Calculated properties

Zr-Pd-In compound ZrPd15In4 (space group P4/mmm)
functional: r2SCAN
Drude plasma energy ħΩ_p: 3.50 eV
rms band velocity at the Fermi level: 3.48 ×10⁵ m/s
ρ_0 × λ: 16.6 ×10⁻¹⁶ Ω m²
lowest plasma frequency ω_p: 2.14 eV
maximum Drude plasma frequency: 4.01 eV
resistivity–mean free path product along the best axis: 13.4 ×10⁻¹⁶ Ω m²